Crystal	System	Method	Remark	Result
clean Ge(001)-2x1	reaction PH3(g) → PH2* + H* (dissociative adsorption; PH2 goes to the Ge atom and H to the P atom) at the two atoms of one dimer (bare Ge and bare P), 2.56 nm² surface cell	RPBE//r2SCAN+rVV10	not checked against measurements	reaction energy (from the separated reactants to the product) -0.79 eV
orthorhombic Hf$_{0.5}$Zr$_{0.5}$O$_{2}$(100) film on an amorphous SiO$_{2}$ substrate	Si atom (bonded to 3 O at 1.61 to 1.65 Å and 1 Si at 2.34 Å; 3.3 Å from the defect's centre; 1.6 Å into the amorphous SiO2 from the interface) at an O vacancy (charge 0; 0.7 Å into the amorphous SiO2 from the interface) in a stack	HSE06 ΔSCF	atoms' shifts narrowly missed their lab check; one small model of the interface; the alloy is an ordered stand-in; atoms move off their sites; the frozen core made Si's shifts 12% too large in test molecules	core-level Si 2p binding-energy shift (relative to the mean line inside the amorphous SiO2 without the defect) -1.69 eV